DFT results

Crystal & Space group & System & Functional & Remark & Result \\
\hline
wurtzite aluminum nitride & P6₃mc, #186 & defect pair of Mg incorporated on the Al sublattice and Zn incorporated on the Al sublattice, most favourable atomic arrangement for each defect charge & DD-r²SCAN & the spin is unsure; not checked against measurements & lowest eigenvalue of the elastic dipole tensor in charge state +1, with the Fermi level at the VBM (positive for lattice expansion) 10.7 eV; middle of the three eigenvalues of the elastic dipole P, charge state q = +1, Fermi level pinned at the VBM, P > 0 for expansion 13.8 eV; P_max(q = +1, EF = E_VBM), largest eigenvalue of the elastic dipole tensor (positive = expansion) 16.4 eV \\
bixbyite indium oxide & Ia3̄, #206 & defect pair of Zn incorporated on the In sublattice and Zn incorporated on the In sublattice, most favourable atomic arrangement for each defect charge & HSE06 & the pair may not be bound; not checked against measurements & lowest eigenvalue of the elastic dipole tensor in charge state -2, with the Fermi level at the VBM (positive for lattice expansion) -6.1 eV; middle of the three eigenvalues of the elastic dipole P, charge state q = -2, Fermi level pinned at the VBM, P > 0 for expansion -5.4 eV; P_max(q = -2, EF = E_VBM), largest eigenvalue of the elastic dipole tensor (positive = expansion) -4.7 eV \\
4H-silicon carbide & - & defect pair of B incorporated on the C sublattice and Mg incorporated on the Si sublattice, most favourable atomic arrangement for each defect charge & HSE06 & not checked against measurements & lowest eigenvalue of the elastic dipole tensor in charge state -1, with the Fermi level at the VBM (positive for lattice expansion) 6.0 eV; middle of the three eigenvalues of the elastic dipole P, charge state q = -1, Fermi level pinned at the VBM, P > 0 for expansion 19.5 eV; P_max(q = -1, EF = E_VBM), largest eigenvalue of the elastic dipole tensor (positive = expansion) 24.5 eV \\
tetragonal germanium dioxide & - & defect pair of Si incorporated on the Ge sublattice and an O vacancy defect, most favourable atomic arrangement for each defect charge & DD-r²SCAN & not checked against measurements & lowest eigenvalue of the elastic dipole tensor in charge state +2, with the Fermi level at the VBM (positive for lattice expansion) -11.4 eV; middle of the three eigenvalues of the elastic dipole P, charge state q = +2, Fermi level pinned at the VBM, P > 0 for expansion -2.8 eV; P_max(q = +2, EF = E_VBM), largest eigenvalue of the elastic dipole tensor (positive = expansion) 9.8 eV \\